{"compound": "rhombohedral Au1 Se1 Sn2", "space_group": "#166", "method": "r2SCAN+rVV10", "bulk modulus [GPa]": 68}
{"compound": "triclinic Mg1 Mo1 O6 Sc2", "space_group": "#1", "method": "r2SCAN+U", "bulk modulus [GPa]": 175}
{"compound": "Y5Mg4Zn", "space_group": "P4/mmm", "method": "r²SCAN", "bulk modulus [GPa]": 47}
{"compound": "tetragonal Al3 La1 Pd1", "space_group": "#107", "method": "r²SCAN", "bulk modulus [GPa]": 90}